Simulation summary

Calculations on Hf2SnSiO8 (space group Cmm2, orthorhombic) with r2SCAN meta-GGA yield a volume per atom of 11.1 Å3/atom.

Calculations on CaCd7O8 (space group P3m1, trigonal) with DFT (PBEsol) yield a lowest optical-branch frequency at the BZ center (negative for an imaginary mode) of 46.14 cm⁻¹.